MACE-MPA-0 (machine-learned potential) predicts that the magnesium zinc sulfide MgZn2S3 (space group Cc) has a formation energy from the elements of -1.0 eV atom⁻¹.